Formula  Space group  Case  Functional  Remark  Result
the aqueous cleavage of the Si-N bond of SiF3-NHBH2 (a cluster model of SiBN) by HF2⁻  -  3 further explicit waters, etchant at 1 mol/L, associative path  PBE0-D3(BJ)/SMD//B3LYP-D4  this method missed its lab check; the change with temperature is unreliable; ωB97M-V's Si-N barriers are far below those from measured etch rates  log10(k_Eyring/s⁻¹) per bond at 80 °C with 1 mol/L etchant 5.4
bare NiSi (010) substrate (Pnma axes, b < a, c)  -  surface Ni atom (bonded to 4 Si, and to Cl of the adsorbate; 0.2 Å above the adsorbate-free surface's top heavy atom) beside intact adsorbed InCl3, coverage 0.89 per nm²  r2SCAN ΔSCF on r2SCAN+rVV10 geometries  its lab check passed, but had no case like this; the thin slab distorts; the surface is metastable, as it has a lower form; partly dissociated, with a bond stretched by over 18%; its calibration, in a metal, may not carry over; at best metastable, as a reacted form is lower  BE(Ni 2p3/2) relative to the Fermi edge with single-line experimental calibration 852.91 eV
am-InGaZnO4  -  O atom (bonded to 2 Ga and 3 Zn; to 2 Ga and 2 Zn without the defect; 3.16 Å from the defect) at an O vacancy with one H 2.7 Å away (charge -1; as H on metal; the missing O was bonded to 1 In and 3 Zn; the metals nearest to the vacant site are In at 1.4 Å, Zn at 2.2 Å, Zn at 2.4 Å, Zn at 3.0 Å and In at 3.2 Å)  DFT (r2SCAN)  not checked against measurements; a learned potential made the glass; metals trap two of the electrons, and in HSE06 such forms are almost never as stable as charge +1; includes a lasting rearrangement of the glass; without the cell's charged background, about 0.2 eV higher per unit of positive charge; with the core hole its sign may differ  initial-state ΔBE(O 1s) vs. the O mean in the defect-free film 0.11 eV; initial-state contribution to the O 1s binding energy shift, referenced to the same atom with no defect present 0.40 eV
ZrSiO4  I41/amd  N on O's site next to a vacancy of O, charge 0, spin 1/2, about Cs symmetry, nucleus: Si with 2 O at 1.63 Å and 1 N at 1.64 Å, with the most spin  hybrid DFT (HSE06)  this charge is never the stable one; the isotropic part lacks core polarization  eigenvalue of A(²⁹Si) closest to zero -230 MHz; ²⁹Si A-tensor principal component of second-largest magnitude -231 MHz; largest-magnitude principal component of A(²⁹Si) -337 MHz
TiN/o-Hf0.5Zr0.5O2/TiN stack in short circuit ((001)-oriented Pca2_1 film, N-terminated (111) electrodes)  -  8 cation planes thick, ordered alloy, rock-salt TiN strained to fit the film, abrupt single-domain model, polarization counted from cubic fluorite, with 1/2 H added for each outermost cation at its top interface, polarized toward the top interface  RPBE on r2SCAN+rVV10 geometries  not checked against measurements; an electrode reconstructed  electric field in the film perpendicular to the interfaces (positive in the polarisation direction) 7.2 MV/cm
cristobalite (α) SiO2(101) holding 4.9 OCH3 per nm²  -  recoil ejection of SiO(CH3) from the surface, kick along the outward normal to the group SiO(CH3) as a whole, which has 3 Si-O bonds to the surface and whose Si lies 3.33 Å below the highest atom, 1.63 nm² cell at 0 K  HSE06 on r2SCAN geometries  not checked against measurements  ΔE for removal of neutral SiO(CH3) to infinity (all atoms frozen) 15.81 eV
polar orthorhombic HfO2 (space group 29) with cation-site Gd at 6.25% and compensating O vacancies on 1.56% of the O sublattice  -  (111) film at +2% biaxial strain, one quasi-random Hf30Gd2O63 cell, uniform polarization reversal with oxygen crossing the cation planes, through Pbcm  DFT-LDA  not checked against measurements  barrier height for polarization switching 170.2 meV per formula unit; total energy change on polarization reversal with the dopant configuration frozen -2.6 meV per formula unit; Psp (half the switching charge along c) 69.7 μC/cm²
second transition state in the aqueous cleavage of the Zr-N bond of ZrF3-NHZr(OH)3 (a cluster model of the oxidised surface of a nitride of Zr) by HF2⁻  -  3 further explicit waters, etchant at 1 mol/L, a path on which the metal first binds the new group; at this point: Zr-F forms  B3LYP-D4/C-PCM  -  distance between the central Zr and the leaving N 2.240 Å; imaginary frequency magnitude 119 cm⁻¹; incipient Zr–F bond length 3.034 Å; bond angle between the attacking and departing groups 63 deg
amorphous indium gallium oxide with an atomic In:Ga ratio of 1:5  -  O atom (bonded to 1 In and 2 Ga; 3.20 Å from the defect) at an O vacancy holding one H (charge +1; as H on metal; the missing O was bonded to 1 In and 2 Ga; nearest metals Ga at 1.6 Å, Ga at 2.0 Å, In at 2.5 Å, Ga at 3.3 Å and Ga at 3.6 Å)  DFT (r2SCAN)  such values missed their lab check; a learned potential made the glass  nuclear quadrupole coupling constant C_Q of ¹⁷O 4.27 MHz; asymmetry parameter η of the electric field gradient tensor 0.85
one H sitting in an O vacancy of amorphous In-Ge oxide having In:Ge = 5:1  -  -  HSE06 (relaxed in HSE06)  a learned potential made the glass; not checked against measurements; the RPA puts such levels lower in energy; some of its traps are shallow in r2SCAN, and may ionise in a larger cell  σ of ε(+1/-1) over sites 0.37 eV; transition energy E(+1/-1), standard deviation over sites, after any downhill jump in each charge state 0.33 eV
rutile SnO2  P42/mnm  N on O's site next to Sb on Sn's site, charge +1, spin 1/2, about Cs symmetry, nucleus: Sn with 6 O at 2.05 to 2.09 Å, 4.71 Å from the atom with the most spin  hybrid DFT (HSE06)  the isotropic part lacks core polarization  isotropic ¹¹⁹Sn hyperfine coupling constant A_iso 17.2 MHz; anisotropic part (A∥ − a)/2 of the ¹¹⁹Sn hyperfine interaction 0.63 MHz
zinc(II) oxide  -  Rh substitutional on Zn (Rh_Zn), charge +1, spin 1, about C3v symmetry, nucleus: Zn with 4 O at 1.96 to 1.97 Å, 3.34 Å from the atom with the most spin, mean of 6 alike  DD-PBE0 on HSE06 geometries  -  zinc-67 nuclear quadrupole coupling constant (NQCC) 6.20 MHz; net spin within the atom's Voronoi cell 0.007 electrons
hydroxylated (-111) face of monoclinic-phase HfO2 with singly coordinated OH at 2.3 nm⁻² and bridging OH at 2.3 nm⁻²  -  band of the O-H stretch of hydrogen-bonded OH bonded to two Hf (one mode per cell) at the reacting site after the step O-H* + HfCp2Cl2 → O-Hf(C5H5)2Cl* + HCl, 1.3 nm² cell  DFT (PBEsol)  such values missed their lab check in r2SCAN+rVV10; the product may have lower forms  vibrational frequency in the harmonic approximation 3177 cm⁻¹
wurtzite-type ZnS with magnesium substituted on 50% of the cation sites  -  stress-free, one quasi-random Zn24Mg24S48 cell, uniform polarization reversal through the layered hexagonal structure  r2SCAN+rVV10  this method missed its lab check; real films switch at far lower fields  intrinsic coercive field from max. dE/dP along the path, forward switching 26.1 MV/cm; intrinsic switching field from the maximum slope of the energy path, backward 26.0 MV/cm
am-In2O3  -  O atom (bonded to 4 In; 3.93 Å from the defect) at interstitial H (charge -1; as a hydroxyl; nearest metals In at 2.6 Å, In at 2.7 Å, In at 2.7 Å, In at 2.7 Å and In at 2.9 Å)  DFT (r2SCAN)  not checked against measurements; a learned potential made the glass; it may ionize in a larger cell; metals trap two of the electrons, and in HSE06 such forms are almost never as stable as charge +1; without the cell's charged background, about 0.2 eV higher per unit of positive charge; with the core hole its sign may differ  initial-state ΔBE(O 1s) vs. the O mean in the defect-free film 0.37 eV; initial-state contribution to the O 1s binding energy shift, referenced to the same atom with no defect present 0.08 eV
the aqueous cleavage of the Si-N bond of Si(CH3)2(NH2)-NHSiH3 (a cluster model of SiCN) by H2PO4⁻  -  3 further explicit waters, etchant at 1 mol/L, associative path  r2SCAN-D4/SMD//B3LYP-D4  this method missed its lab check  ΔG of the reactant complex vs. separated reactants (25 °C) 1.2 kJ/mol; G(TS1) − G(separated reactants) for Si–O formation at 25 °C 39.0 kJ/mol; G_rel of the 1st intermediate (adduct, T = 25 °C, referenced to separated reactants) -2.2 kJ/mol; ΔG of TS2 vs. separated reactants (H transfer, 25 °C) 9.3 kJ/mol; ΔG of the second intermediate vs. separated reactants (adduct, 25 °C) -8.0 kJ/mol; Gibbs energy ΔG of the Si–N bond-breaking transition state TS3 at 25 °C referenced to infinitely separated reactants -1.1 kJ/mol